noncrystalline SiO2 with a mixed termination of Me3SiO (2.1 per nm²) and OH (2.1 per nm²), etch step (*O)3Si(OSi(CH3)3) + HF(g) + NH3(g) → (*O)2SiF(OSi(CH3)3) + *OH + NH3(g) (HF breaking the Si-O back bond, with NH3 as the proton's relay), at the Si that starts bonded to O at 1.59, O at 1.61, O at 1.65 and O at 1.65 Å, whose 1.61 Å bond breaks, 1.45 nm² cell by r2SCAN+rVV10 (remark: not checked against measurements; one patch of a glass that a learned potential made; one site of one small amorphous model) -> simultaneous adsorption energy of both reactant molecules (below zero when bound) -1.55 eV, ΣE(isolated products) − ΣE(isolated reactants) -0.25 eV, ΔE_rxn (separated reactants → separated products, best site found) -1.53 eV, reaction energy ΔE_r (free reactants to adsorbed products, desorption excluded) -0.90 eV
β-Si3N4(0001) terminated with 6.0 NH2/nm² and 6.0 NH/nm², etch step (*N)2(*NH)SiF + HF(g) + HF(g) → (*N)2SiF2···*NH2 + HF(g) (HF adding across the Si-N back bond (to *NH), with a second HF as the proton's relay), 1.50 nm² cell by r2SCAN+rVV10 (remark: not checked against measurements; a proton is already shared or passed in the adsorbed state) -> joint adsorption energy of both molecules prior to reaction, with negative values for bound states -1.72 eV
(110)-oriented germanium in which every top surface atom carries one H atom, etch step (*Ge)(*GeH)2GeF + HF(g) + HF(g) → (*GeH)2GeF2 + *GeH + HF(g) (HF breaking the Ge-Ge back bond, with a second HF as the proton's relay), 1.36 nm² cell by HSE06-D3(BJ)//r2SCAN+rVV10 (remark: not checked against measurements) -> simultaneous adsorption energy of both reactant molecules (below zero when bound) -0.85 eV, ΣE(isolated products) − ΣE(isolated reactants) 0.12 eV, reaction energy ΔE_r (free reactants to adsorbed products, desorption excluded) -0.24 eV, desorption energy of the gas-phase product 0.36 eV
Si0.5Ge0.5(100)(2×1) with two H per dimer (one on each atom), etch step (*Ge)2(*SiH)Ge(OH) + H2O(g) + H2O(g) → (*Ge)(*SiH)Ge(OH)2 + *GeH + H2O(g) (H2O breaking the Ge-Ge back bond, with a second H2O as the proton's relay), 1.22 nm² cell by r2SCAN+rVV10 (remark: not checked against measurements; one random arrangement of the alloy) -> simultaneous adsorption energy of both reactant molecules (below zero when bound) -1.03 eV, ΣE(isolated products) − ΣE(isolated reactants) 0.34 eV, reaction energy ΔE_r (free reactants to adsorbed products, desorption excluded) -0.17 eV, desorption energy of the gas-phase product 0.51 eV